First-principles data

Within HSE06+SOC, valence-band holes in Ba₃Sc₂TeO₉ [P6₃mc] is found to have a Seebeck coefficient S at room temperature and doping concentration 1e+18 cm⁻³ of 603 uV/K, a Seebeck coefficient S at room temperature and doping concentration 1e+19 cm⁻³ of 407 uV/K, a Seebeck coefficient S at room temperature and doping concentration 1e+20 cm⁻³ of 230 uV/K and a Seebeck coefficient S at room temperature and doping concentration 1e+21 cm⁻³ of 120 uV/K.
Within HSE06+SOC, n-type carriers in MgCdTe₂ [Cm] is found to have a Seebeck coefficient S at room temperature and doping concentration 1e+18 cm⁻³ of -255 uV/K, a Seebeck coefficient S at room temperature and doping concentration 1e+19 cm⁻³ of -95 uV/K and a Seebeck coefficient S at room temperature and doping concentration 1e+20 cm⁻³ of -25 uV/K.
Electrons in In3GaO6 [Ia-3] was studied in HSE06+SOC, where its Seebeck coefficient S at room temperature and doping concentration 1e+18 cm⁻³ equals -305 uV/K, its Seebeck coefficient S at room temperature and doping concentration 1e+19 cm⁻³ equals -129 uV/K and its Seebeck coefficient S at room temperature and doping concentration 1e+20 cm⁻³ equals -34 uV/K.
Within r2SCAN+SOC, n-type carriers in TlC₆OF₅ [P1̄] is found to have a Seebeck coefficient S at room temperature and doping concentration 1e+18 cm⁻³ of -452 uV/K, a Seebeck coefficient S at room temperature and doping concentration 1e+19 cm⁻³ of -258 uV/K, a Seebeck coefficient S at room temperature and doping concentration 1e+20 cm⁻³ of -96 uV/K and a Seebeck coefficient S at room temperature and doping concentration 1e+21 cm⁻³ of -20 uV/K.
Within r2SCAN+SOC, valence-band holes in fibrous red phosphorus (P) is found to have a Seebeck coefficient S at room temperature and doping concentration 1e+18 cm⁻³ of 553 uV/K, a Seebeck coefficient S at room temperature and doping concentration 1e+19 cm⁻³ of 358 uV/K, a Seebeck coefficient S at room temperature and doping concentration 1e+20 cm⁻³ of 186 uV/K and a Seebeck coefficient S at room temperature and doping concentration 1e+21 cm⁻³ of 61 uV/K.
Electrons in La3Ga5SiO14 [P3] was studied in r2SCAN+SOC, where its Seebeck coefficient S at room temperature and doping concentration 1e+18 cm⁻³ equals -387 uV/K, its Seebeck coefficient S at room temperature and doping concentration 1e+19 cm⁻³ equals -198 uV/K and its Seebeck coefficient S at room temperature and doping concentration 1e+20 cm⁻³ equals -61 uV/K.
Electrons in Sr3As4 [Fdd2] was studied in r2SCAN+SOC (remark: The undoped crystal's own electrons and holes change the coefficient by 10 μV/K or more up to 10¹⁹ per cm³ at 900 K, and the second set's often at heavier doping and lower temperature too. Those values hang on the gap, and on giving electrons and holes the same relaxation time. r2SCAN usually makes a gap too narrow. HSE06 gives these bands a gap of 1.12 eV), where its Seebeck coefficient S at room temperature and doping concentration 1e+18 cm⁻³ equals -476 uV/K, its Seebeck coefficient S at room temperature and doping concentration 1e+19 cm⁻³ equals -290 uV/K, its Seebeck coefficient S at room temperature and doping concentration 1e+20 cm⁻³ equals -138 uV/K and its Seebeck coefficient S at room temperature and doping concentration 1e+21 cm⁻³ equals -42 uV/K.
Within HSE06+SOC, n-type carriers in SnNb₂O₆ [R3] (remark: The electrons are so heavy that they may hop rather than move in bands, which the calculation assumes) is found to have a Seebeck coefficient S at room temperature and doping concentration 1e+18 cm⁻³ of -746 uV/K, a Seebeck coefficient S at room temperature and doping concentration 1e+19 cm⁻³ of -547 uV/K, a Seebeck coefficient S at room temperature and doping concentration 1e+20 cm⁻³ of -348 uV/K and a Seebeck coefficient S at room temperature and doping concentration 1e+21 cm⁻³ of -140 uV/K.
N-type carriers in CaSnTeO₆ [P3̄1c] was studied in r2SCAN+SOC, where its Seebeck coefficient S at room temperature and doping concentration 1e+18 cm⁻³ equals -386 uV/K, its Seebeck coefficient S at room temperature and doping concentration 1e+19 cm⁻³ equals -197 uV/K and its Seebeck coefficient S at room temperature and doping concentration 1e+20 cm⁻³ equals -60 uV/K.
N-type carriers in pyrite-type SiN₂ was studied in HSE06+SOC, where its Seebeck coefficient S at room temperature and doping concentration 1e+18 cm⁻³ equals -628 uV/K, its Seebeck coefficient S at room temperature and doping concentration 1e+19 cm⁻³ equals -430 uV/K, its Seebeck coefficient S at room temperature and doping concentration 1e+20 cm⁻³ equals -238 uV/K and its Seebeck coefficient S at room temperature and doping concentration 1e+21 cm⁻³ equals -88 uV/K.
Holes in BaSrZrSnO6 [F-43m] was studied in HSE06+SOC, where its Seebeck coefficient S at room temperature and doping concentration 1e+18 cm⁻³ equals 726 uV/K, its Seebeck coefficient S at room temperature and doping concentration 1e+19 cm⁻³ equals 528 uV/K, its Seebeck coefficient S at room temperature and doping concentration 1e+20 cm⁻³ equals 332 uV/K and its Seebeck coefficient S at room temperature and doping concentration 1e+21 cm⁻³ equals 150 uV/K.
N-type carriers in La₃SiN₄F [Pnma] was studied in HSE06+SOC, where its Seebeck coefficient S at room temperature and doping concentration 1e+18 cm⁻³ equals -505 uV/K, its Seebeck coefficient S at room temperature and doping concentration 1e+19 cm⁻³ equals -309 uV/K, its Seebeck coefficient S at room temperature and doping concentration 1e+20 cm⁻³ equals -135 uV/K and its Seebeck coefficient S at room temperature and doping concentration 1e+21 cm⁻³ equals -31 uV/K.
Within r2SCAN+SOC, electrons in BaSbSe2F [P-1] is found to have a Seebeck coefficient S at room temperature and doping concentration 1e+18 cm⁻³ of -483 uV/K, a Seebeck coefficient S at room temperature and doping concentration 1e+19 cm⁻³ of -285 uV/K, a Seebeck coefficient S at room temperature and doping concentration 1e+20 cm⁻³ of -100 uV/K and a Seebeck coefficient S at room temperature and doping concentration 1e+21 cm⁻³ of -46 uV/K.
Valence-band holes in Li₂SiF₆ [P321] was studied in r2SCAN+SOC (remark: The holes are so heavy that they may hop rather than move in bands, which the calculation assumes), where its Seebeck coefficient S at room temperature and doping concentration 1e+18 cm⁻³ equals 847 uV/K, its Seebeck coefficient S at room temperature and doping concentration 1e+19 cm⁻³ equals 649 uV/K, its Seebeck coefficient S at room temperature and doping concentration 1e+20 cm⁻³ equals 450 uV/K and its Seebeck coefficient S at room temperature and doping concentration 1e+21 cm⁻³ equals 253 uV/K.
Electrons in Ba2TiSi2O8 [P4bm] was studied in r2SCAN+SOC, where its Seebeck coefficient S at room temperature and doping concentration 1e+18 cm⁻³ equals -696 uV/K, its Seebeck coefficient S at room temperature and doping concentration 1e+19 cm⁻³ equals -498 uV/K, its Seebeck coefficient S at room temperature and doping concentration 1e+20 cm⁻³ equals -300 uV/K and its Seebeck coefficient S at room temperature and doping concentration 1e+21 cm⁻³ equals -104 uV/K.
Within r2SCAN+SOC, n-type carriers in CaMgGeO₄ [Pnma] is found to have a Seebeck coefficient S at room temperature and doping concentration 1e+18 cm⁻³ of -386 uV/K, a Seebeck coefficient S at room temperature and doping concentration 1e+19 cm⁻³ of -197 uV/K and a Seebeck coefficient S at room temperature and doping concentration 1e+20 cm⁻³ of -61 uV/K.
Within HSE06+SOC, n-type carriers in ZnSe [R3m] is found to have a Seebeck coefficient S at room temperature and doping concentration 1e+18 cm⁻³ of -242 uV/K, a Seebeck coefficient S at room temperature and doping concentration 1e+19 cm⁻³ of -86 uV/K and a Seebeck coefficient S at room temperature and doping concentration 1e+20 cm⁻³ of -24 uV/K.
Electrons in Tl2PtCl6 [Fm-3m] was studied in HSE06+SOC, where its Seebeck coefficient S at room temperature and doping concentration 1e+18 cm⁻³ equals -528 uV/K, its Seebeck coefficient S at room temperature and doping concentration 1e+19 cm⁻³ equals -331 uV/K, its Seebeck coefficient S at room temperature and doping concentration 1e+20 cm⁻³ equals -150 uV/K and its Seebeck coefficient S at room temperature and doping concentration 1e+21 cm⁻³ equals -40 uV/K.
Within HSE06+SOC, holes in Li6UO6 [R-3m] is found to have a Seebeck coefficient S at room temperature and doping concentration 1e+18 cm⁻³ of 612 uV/K, a Seebeck coefficient S at room temperature and doping concentration 1e+19 cm⁻³ of 415 uV/K, a Seebeck coefficient S at room temperature and doping concentration 1e+20 cm⁻³ of 226 uV/K and a Seebeck coefficient S at room temperature and doping concentration 1e+21 cm⁻³ of 98 uV/K.
Electrons in NaNbO3 [R3c] was studied in HSE06+SOC, where its Seebeck coefficient S at room temperature and doping concentration 1e+18 cm⁻³ equals -604 uV/K, its Seebeck coefficient S at room temperature and doping concentration 1e+19 cm⁻³ equals -407 uV/K, its Seebeck coefficient S at room temperature and doping concentration 1e+20 cm⁻³ equals -224 uV/K and its Seebeck coefficient S at room temperature and doping concentration 1e+21 cm⁻³ equals -110 uV/K.
Within HSE06+SOC, electrons in Ti3Ni4Bi2Sb2 [I-42m] is found to have a Seebeck coefficient S at room temperature and doping concentration 1e+18 cm⁻³ of -540 uV/K, a Seebeck coefficient S at room temperature and doping concentration 1e+19 cm⁻³ of -345 uV/K, a Seebeck coefficient S at room temperature and doping concentration 1e+20 cm⁻³ of -171 uV/K and a Seebeck coefficient S at room temperature and doping concentration 1e+21 cm⁻³ of -56 uV/K.
Within HSE06+SOC, n-type carriers in ZrW₂O₈ [P2₁3] is found to have a Seebeck coefficient S at room temperature and doping concentration 1e+18 cm⁻³ of -730 uV/K, a Seebeck coefficient S at room temperature and doping concentration 1e+19 cm⁻³ of -531 uV/K, a Seebeck coefficient S at room temperature and doping concentration 1e+20 cm⁻³ of -333 uV/K and a Seebeck coefficient S at room temperature and doping concentration 1e+21 cm⁻³ of -130 uV/K.
Valence-band holes in C₄H₈Cl₂GeO₂ [C2/c] was studied in HSE06+SOC, where its Seebeck coefficient S at room temperature and doping concentration 1e+18 cm⁻³ equals 683 uV/K, its Seebeck coefficient S at room temperature and doping concentration 1e+19 cm⁻³ equals 485 uV/K, its Seebeck coefficient S at room temperature and doping concentration 1e+20 cm⁻³ equals 290 uV/K and its Seebeck coefficient S at room temperature and doping concentration 1e+21 cm⁻³ equals 117 uV/K.
Within HSE06+SOC, valence-band holes in Cu₂CdSiTe₂Se₂ [Fmm2] is found to have a Seebeck coefficient S at room temperature and doping concentration 1e+18 cm⁻³ of 404 uV/K, a Seebeck coefficient S at room temperature and doping concentration 1e+19 cm⁻³ of 220 uV/K, a Seebeck coefficient S at room temperature and doping concentration 1e+20 cm⁻³ of 102 uV/K and a Seebeck coefficient S at room temperature and doping concentration 1e+21 cm⁻³ of 62 uV/K.